DFT results

PBEsol gives a neutral Ag monovacancy in AuAgBiSe₃ (#11) (24-atom supercell, referenced to the pure elements) (remark: doubtful: the cells may differ in a second way, such as a distortion that only some of them made, so their differences needn't come from the stated change) a formation energy of 0.52 eV.